Compound & Functional & Minimum Ta-Ta bond length between adsorbate and surface [Å] & Nearest-neighbour Ta_ads–Al_surf distance [Å] & Nearest-neighbour F_ads–Al_surf distance [Å] & Ta–C bond distance in the adsorbate [Å] & Longest intra-adsorbate C-C bond length [Å] & Longest Ta–F bond in the adsorbed species [Å] \\
\hline
Ta(CH₃CH(CH₂)CH₃)F₄ on Al-terminated Al₃Ta(110) & rev-vdW-DF2 & 2.72 & 2.95 & 1.81 & 2.21 & 1.54 & 2.18 \\